Computed values

A (110)-oriented surface of cubic intermetallic Pt2Ga [Fm-3m, No. 225] was studied in r2SCAN, where its surface energy equals 1.63 J m-2. Within r2SCAN, a (100)-oriented surface of tetragonal intermetallic TaNi4Be [P4/nmm, No. 129] (spin-paired calculation) is found to have a surface energy of 2.91 J m-2. A (110)-oriented surface of L12 Cu3Ag [Pm-3m, No. 221] was studied in r2SCAN, where its surface energy equals 1.46 J m-2. A (010)-oriented surface of monoclinic ordered TiGe1.5Si0.5 [C2, No. 5] was studied in r2SCAN, where its surface energy equals 1.38 J m-2. The (001) surface of BaSc2O [P-4m2] was studied in r2SCAN, where its surface energy equals 0.32 J m-2. A (10-1)-oriented surface of monoclinic Ru3OsGeSi3 [P21, No. 4] was studied in r2SCAN, where its surface energy equals 2.15 J m-2. The (100) surface of Ba2PbCeO6 [P21/c] was studied in r2SCAN, where its surface energy equals 0.97 J m-2. A (20-1)-oriented surface of monoclinic niobium tungsten nitride (Nb35WN18) [Cm, No. 8] was studied in r2SCAN, where its surface energy equals 2.60 J m-2. Within r2SCAN, a (112)-oriented surface of orthorhombic magnesium tantalum molybdenum nitride (Mg2Ta2Mo3N8) [Cmcm, No. 63] is found to have a surface energy of 2.29 J m-2. Within r2SCAN, a (010)-oriented surface of monoclinic scandium zirconium sulfide (Sc4Zr9S24) [C2/m, No. 12] is found to have a surface energy of 0.73 J m-2. The (102) surface of Al2GeTe [I-42d] was studied in r2SCAN+rVV10, where its surface energy equals 0.83 J m-2. Within r2SCAN, a (010)-oriented surface of monoclinic PbIn16Se7S16 [Cm, No. 8] (remark: perhaps lowered by a distortion) is found to have a surface energy of 0.40 J m-2. A (001)-oriented surface of monoclinic AgCd3InTeSe4 [Cm, No. 8] was studied in r2SCAN+rVV10, where its surface energy equals 0.51 J m-2. A (10-11)-oriented surface of CaCu5-type ThFe5 was studied in r2SCAN, where its surface energy equals 2.04 J m-2. The (101) surface of Ni13Pt11 [I4/mmm] was studied in r2SCAN, where its surface energy equals 2.11 J m-2. Within r2SCAN, a (001)-oriented surface of monoclinic intermetallic Ta17Zn5 [P2/m, No. 10] is found to have a surface energy of 1.32 J m-2. The (001) surface of Ta5S2 [I4/mmm] was studied in optB88-vdW, where its surface energy equals 0.32 J m-2. A (10-14)-oriented surface of rhombohedral ordered Zr0.5Ti0.5N [R-3m, No. 166] was studied in r2SCAN, where its surface energy equals 1.65 J m-2. Within r2SCAN+rVV10, the (22-1) surface of Tl6HgMoP8O16F16 [C2/m] (remark: perhaps lowered by a distortion) is found to have a surface energy of 0.22 J m-2. Within r2SCAN, the (11-23) surface of TlBa2TaO6 [R-3] (remark: may be polar) is found to have a surface energy of 1.19 J m-2. Within r2SCAN, a (2-1-13)-oriented surface of rhombohedral SrLaAlTiO6 [R3, No. 146] is found to have a surface energy of 1.32 J m-2. Within r2SCAN, the (100) surface of TaNbO5 [Pnma] is found to have a surface energy of 0.67 J m-2. A (111)-oriented surface of cubic cobalt iron nitride (CoFe3N4) [P-43m, No. 215] was studied in r2SCAN, where its surface energy equals 1.38 J m-2. Within r2SCAN, a (112)-oriented surface of tetragonal intermetallic NiPt5GaAl [P4/mmm, No. 123] is found to have a surface energy of 1.69 J m-2. Within r2SCAN, the (010) surface of Mn4FeCo3 [Immm] is found to have a surface energy of 2.31 J m-2. The (100) surface of SrLa2Y2Al2SiO12 [I41/acd] was studied in r2SCAN (remark: may be polar), where its surface energy equals 1.51 J m-2. Within r2SCAN, a (01-11)-oriented surface of trigonal sodium tantalum nitride (NaTa3N4) [P-3m1, No. 164] is found to have a surface energy of 1.35 J m-2. A (111)-oriented surface of orthorhombic sodium molybdenum oxide (Na2MoO4) [Fddd, No. 70] was studied in r2SCAN, where its surface energy equals 0.25 J m-2. A (001)-oriented surface of monoclinic Rb2Ge2SiO7 [P21, No. 4] was studied in r2SCAN+rVV10, where its surface energy equals 0.56 J m-2. The (110) surface of Ag2HgGeS4 [I-42m] was studied in r2SCAN, where its surface energy equals 0.38 J m-2. Within r2SCAN, a (211)-oriented surface of orthorhombic intermetallic HoPt [Pnma, No. 62] is found to have a surface energy of 1.34 J m-2. The (001) surface of HgCd3Zn2Te2Se4 [P-4m2] was studied in r2SCAN+rVV10 (remark: may be polar), where its surface energy equals 1.19 J m-2.